PET-MAD-S 1.6 (machine-learned potential) predicts that Zr4Sb2AsP [P-3m1] has a minimum optical phonon frequency ω_min at the Γ point (imaginary modes negative) of 92.23 cm^-1.

AM05 gives Cl substituting for S (site 2 of 3) in HgZn5S3Se3 [Pmm2] (1 in 6) a calculated largest energy gap near the Fermi level of 0.392 eV and a calculated E_LUMO − E_HOMO of 0.000 eV.